Q: What does r²SCAN give for a neutral Zr-on-Pd antisite (site 1 of 4) in YZr2Pd9 (P4/mmm) (24-atom cell, from the pure elements)?
A: The defect formation energy is 3.4 eV.

Q: What does HSE give for the ordered CdS0.2Te0.8(0 1 0) surface (Cm) (4.5-Å-thick slab)?
A: The surface energy per unit area is 0.2 J/m².

Task: estimate the r²SCAN result for niobium at the vanadium position in VPd3 (Pm-3m) (substituted fraction x = 1/8).
Answer: density of electronic states g(E) within roughly 0.4 eV on either side of the Fermi level 0.779 states/eV per atom, spin polarization near the Fermi level 55.26 %, net μ_spin per cell 10.59 Bohr magnetons and largest single-site spin moment (m_max) 1.867 Bohr magnetons

Task: estimate the HISS result for the (101) surface of La3Zn2 (I4/mmm) (3.7 Å film) (remark: doubtful: it includes the strain energy of another functional's geometry).
Answer: surface energy per unit area 0.9 J/m²

Task: estimate the mBEEF result for a neutral oxygen self-interstitial in RaCoTeO6 (P312) (supercell of 27 atoms).
Answer: density of electronic states g(E) within roughly 0.4 eV on either side of the Fermi level 0.199 states/eV per atom, spin polarization near the Fermi level -89.81 %, net μ_spin per cell 5 Bohr magnetons and largest single-site spin moment (m_max) 1.206 Bohr magnetons

Task: estimate the HSE result for Ca substituting for Mg in MgIn2SnAs4 (I-42m) (1 in 4).
Answer: calculated maximum gap around the Fermi energy 0.838 eV and calculated HOMO-LUMO gap 0.838 eV

Task: estimate the optB88-vdW result for the Ag2In5Sn(0 1 0) surface (Cm) (6.4-Å-thick slab) (remark: doubtful: it includes the strain energy of another functional's geometry).
Answer: surface energy per unit area 0.4 J/m²

Q: What does r²SCAN give for YCuP (P-6m2)?
A: The volume is 18 Å³/atom.

Q: What does WC give for Ca3Sn2PbHg3O6Cl6 (Cm) (remark: doubtful: it includes the strain energy of another functional's geometry)?
A: The ΔEf is -1.7 eV/atom.

Task: estimate the HSE result for the (100) surface of CdHg2ZnS4 (I-42m) (5.7 Å film).
Answer: calculated VBM–CBM gap 2.2 eV

Q: What does PBEsol+DMFT give for iron at the cobalt position (site 6 of 6) in Ru3IrCo3 (P3m1) (x_Fe = 16.7%)?
A: The maximum dynamically screened moment of a d shell in the paramagnetic state is 1.407 Bohr magnetons and the largest instantaneous d-electron local moment is 2.276 Bohr magnetons.

Task: estimate the rev-vdW-DF2 result for a sheet of MoReS4 (Pc) (1 layer).
Answer: calculated VBM–CBM gap 0.0 eV

Q: What does r²SCAN give for Pt2Ag (P21/m)?
A: The ΔEf is 0.0 eV/atom.

Task: estimate the MS-PBEl result for a neutral silicon self-interstitial in magnesium silicide (P-62m) (magnesium-rich, 54 atoms/cell) (remark: doubtful: it includes the strain energy of another functional's geometry).
Answer: defect formation energy -0.3 eV

Task: estimate the r²SCAN+D3(BJ)-ATM result for the WRu2Zn(1 1 0) surface (P4/mmm) (8.6-Å-thick slab).
Answer: density of electronic states g(E) within roughly 0.2 eV on either side of the Fermi level 0.581 states/eV per atom

Task: estimate the HSE result for phosphorus at the carbon position (next to 3 Ge and 1 Si) in Ge3SiC (Cm) (substituted fraction x = 1/6).
Answer: energy of substitution -1.3 eV